| Crystal | Space group | System | Functional | Remark | Result |
|---|---|---|---|---|---|
| hexagonal dilithium peroxide | - | - | PBEsol+D3(BJ) | - | C33 187.1 GPa; C44 45.91 GPa; Poisson's ratio ν_H in the Hill approximation 0.218; v_L (polycrystal) 8.248 km s⁻¹; transverse wave speed c_T in a polycrystalline solid 4.953 km s⁻¹; elastic-constant Debye temperature T_D 817.3 K |
| BaMgSi | P63/mmc, #194 | - | DFT-PBEsol | - | C33 34.88 GPa; C44 31.95 GPa; Poisson's ratio ν_H in the Hill approximation 0.206; v_L (polycrystal) 4.467 km s⁻¹; transverse wave speed c_T in a polycrystalline solid 2.718 km s⁻¹; elastic-constant Debye temperature T_D 290.8 K |
| MgMnCo2 | R-3m, #166 | at the lattice parameters of MgMnRh2 | DFT-PBEsol | doubtful | C33 148.4 GPa; C44 40.20 GPa; largest local magnetic moment (spin contribution) 3.189 μ_B; Poisson's ratio ν_H in the Hill approximation 0.215; v_L (polycrystal) 4.498 km s⁻¹; transverse wave speed c_T in a polycrystalline solid 2.709 km s⁻¹ |
| CsGeBiCl6 | P312, #149 | - | DFT-HSE06 | - | C33 12.45 GPa; C44 4.89 GPa; Poisson's ratio ν_H in the Hill approximation 0.410; v_L (polycrystal) 2.240 km s⁻¹; transverse wave speed c_T in a polycrystalline solid 0.875 km s⁻¹; elastic-constant Debye temperature T_D 88.43 K |
| CoNi3GeSi3 | R3 | - | DFT-PBEsol | - | C33 299.1 GPa; C44 66.67 GPa; Poisson's ratio ν_H in the Hill approximation 0.344; v_L (polycrystal) 6.372 km s⁻¹; transverse wave speed c_T in a polycrystalline solid 3.107 km s⁻¹; elastic-constant Debye temperature T_D 463.3 K |
| Zr5C4O | R-3m, #166 | - | DFT-r2SCAN | - | C33 396.4 GPa; C44 146.3 GPa; Poisson's ratio ν_H in the Hill approximation 0.215; v_L (polycrystal) 7.958 km s⁻¹; transverse wave speed c_T in a polycrystalline solid 4.792 km s⁻¹; elastic-constant Debye temperature T_D 672.0 K |
| ordered Ga0.75Al0.25P0.25As0.75 | P3m1, #156 | - | DFT-PBEsol | - | C33 160.4 GPa; C44 34.83 GPa; Poisson's ratio ν_H in the Hill approximation 0.253; empirical-model Hv 6.529 GPa; v_L (polycrystal) 5.321 km s⁻¹; transverse wave speed c_T in a polycrystalline solid 3.058 km s⁻¹ |
| Ba2FeZnN | P4/mmm | - | DFT-HSE06 | not the ground state; doubtful | C33 248.7 GPa; C44 18.69 GPa; Poisson's ratio ν_H in the Hill approximation 0.279; v_L (polycrystal) 4.088 km s⁻¹; transverse wave speed c_T in a polycrystalline solid 2.262 km s⁻¹; elastic-constant Debye temperature T_D 261.6 K |
| WAu4 | I4/m, #87 | - | DFT-HSE06 | - | C33 214.9 GPa; C44 34.03 GPa; Poisson's ratio ν_H in the Hill approximation 0.411; v_L (polycrystal) 3.520 km s⁻¹; transverse wave speed c_T in a polycrystalline solid 1.369 km s⁻¹; elastic-constant Debye temperature T_D 180.0 K |
| Pd2BiTe3 | P-3m1, #164 | - | DFT-r2SCAN | - | C33 63.61 GPa; C44 29.45 GPa; Poisson's ratio ν_H in the Hill approximation 0.332; v_L (polycrystal) 3.072 km s⁻¹; transverse wave speed c_T in a polycrystalline solid 1.540 km s⁻¹; elastic-constant Debye temperature T_D 174.2 K |
| Na3NO3Se | R3c, #161 | - | DFT-PBEsol | - | C33 78.60 GPa; C44 27.27 GPa; Poisson's ratio ν_H in the Hill approximation 0.319; v_L (polycrystal) 4.233 km s⁻¹; transverse wave speed c_T in a polycrystalline solid 2.185 km s⁻¹; elastic-constant Debye temperature T_D 299.8 K |
| Cs2AlH5 | P4/mmm, #123 | - | DFT-PBEsol | - | C33 53.28 GPa; C44 20.82 GPa; Poisson's ratio ν_H in the Hill approximation 0.188; v_L (polycrystal) 3.528 km s⁻¹; transverse wave speed c_T in a polycrystalline solid 2.188 km s⁻¹; elastic-constant Debye temperature T_D 269.6 K |